Compound & Symmetry & Theory & Result \\
\hline
LaSbO$_4$ & P2$_1$/c & r2SCAN & elastic constant (C11) 198 GPa; elastic constant (C12) 93.1 GPa; elastic constant (C13) 84.5 GPa; elastic constant (C22) 279 GPa; elastic constant (C23) 129 GPa; elastic constant (C33) 286 GPa \\
CsSc$_3$F$_{10}$ & Pmma & r2SCAN shifted to the HSE06 gap & refractive index at 589 nm (along a) 1.51; refractive index at 589 nm (along b) 1.53; refractive index at 589 nm (along c) 1.51 \\
K$_3$Y$_2$PuO$_6$ & C2/m & r2SCAN & electron mass (normal to the bc plane) 16 m_e; electron mass (along c) 45 m_e \\
Mg$_6$PdBi$_2$ & P$\bar{6}$2m & r2SCAN & reflectance (450 nm) 57 %; reflectance (550 nm) 58 %; reflectance (633 nm) 57 %; reflectance (650 nm) 57 % \\
Cs$_5$AuPoO$_2$ & P4/mmm & r2SCAN+rVV10 & mean Bader basin volume (Cs) 38.6 Å³; mean Bader basin volume (Au) 35.6 Å³; mean Bader basin volume (Po) 65.2 Å³; mean Bader basin volume (O) 16.1 Å³ \\
La$_3$In$_4$ & Immm & r2SCAN & volume 31.9 Å³ per atom \\
ScPt$_5$Ga & P4/mmm & r2SCAN & reflectance (450 nm) 65 %; reflectance (550 nm) 57 %; reflectance (633 nm) 57 %; reflectance (650 nm) 57 % \\
TaNb$_5$W$_4$ & P4/mmm & r2SCAN & states at the Fermi level per eV per atom of its element (Ta 5d) 0.98; states at the Fermi level per eV per atom of its element (Nb 4d) 0.67; states at the Fermi level per eV per atom of its element (W 5d) 0.67 \\
HfTi3Bi2As2 & P3m1 & r2SCAN & permittivity at 633 nm (ε1) 7.2; permittivity at 633 nm (ε2) 17 \\
C10H6O4 & Fdd2 & r2SCAN+rVV10 & mean Bader basin volume (C) 9.6 Å³; mean Bader basin volume (H) 5.9 Å³; mean Bader basin volume (O) 15.7 Å³ \\
Ba$_3$Cu$_2$O$_6$ & I4/mmm & r2SCAN & log moment slope with log volume 0.56; hydrostatic bulk modulus 99.6 GPa \\
SrMg$_2$Au$_2$ & P4/mmm & r2SCAN & quadrupole coupling size (Mg) 6.49 MHz; highest NQR line (Mg) 1.84 MHz \\
FrCuNiF6 & Imma & r2SCAN+U & field gradient Vzz (Fr) -0.47 ×10²¹ V/m²; field gradient's asymmetry (Fr) 0.19; field gradient Vzz (Cu) 4.98 ×10²¹ V/m²; field gradient's asymmetry (Cu) 0.04; quadrupole coupling size (Cu) 26.5 MHz; highest NQR line (Cu) 13.2 MHz \\
C$_{24}$H$_{20}$Br$_2$N$_2$O$_4$ & P$\bar{1}$ & r2SCAN+rVV10 & bulk modulus 11 GPa \\
TiMoC2 & R3m & r2SCAN & field gradient Vzz (Ti) -1.21 ×10²¹ V/m²; field gradient's asymmetry (Ti) 0.00; quadrupole coupling size (Ti) 7.24 MHz; highest NQR line (Ti) 1.55 MHz; field gradient Vzz (Mo) -7.32 ×10²¹ V/m²; field gradient's asymmetry (Mo) 0.00 \\
C$_{10}$H$_{10}$Cl$_4$I$_2$N$_2$O$_2$U & C2/m & HSE06 & calculated band gap 3.67 eV \\
Ti$_5$CSb$_3$ & P6$_3$/mcm & r2SCAN & shear modulus 63.8 GPa; Young's modulus 162 GPa; Poisson ratio 0.27; density 6.76 g/cm³; hydrostatic bulk modulus 116 GPa; universal anisotropy index 0.04 \\
CuPtWO$_6$ & Pc & r2SCAN shifted to the HSE06 gap & refractive index at long wavelengths 2.71; electronic permittivity 7.36; refractive index at 589 nm 3.01; birefringence at long wavelengths 0.207; birefringence at 589 nm 0.323; onset of direct absorption at 1 per μm 2.34 eV \\
Ba$_2$Au$_2$Al & C2/m & r2SCAN & reflectance (450 nm) 47 %; reflectance (550 nm) 56 %; reflectance (633 nm) 56 %; reflectance (650 nm) 57 % \\
Ba2Pd6GaB & R-3m & r2SCAN & states at the Fermi level per eV per atom of its element (Ba 5d) 0.34; states at the Fermi level per eV per atom of its element (Pd 4d) 0.19; states at the Fermi level per eV per atom of its element (Ga 4s) 0.049; states at the Fermi level per eV per atom of its element (Ga 4p) 0.50; states at the Fermi level per eV per atom of its element (B 2p) 0.88 \\
Cs$_4$ThSe$_4$ & C2/m & r2SCAN+rVV10 & energy above hull 54 meV/atom; cohesive energy 3.85 eV/atom; density 5.15 g/cm³; formation energy with spin-orbit coupling -1.600 eV/atom \\
MnPS$_3$ & P$\bar{3}$1m & r2SCAN+rVV10 & hole mass (in the ab plane) 3.8 m_e; hole mass (along c) 4.5 m_e \\
Rb$_3$IrO$_4$ & I4/mmm & r2SCAN & electron density of states mass 2.0 m_e; effective density of conduction states at 300 K 6.9e+19 per cm³; distance to the next conduction band of its spin 0.43 eV; hole mass 17 m_e; hole density of states mass 21 m_e; effective density of valence states at 300 K 2.4e+21 per cm³ \\
Pt$_2$Cu$_2$Ge & R$\bar{3}$m & r2SCAN & states at the Fermi level 0.19 per eV per atom \\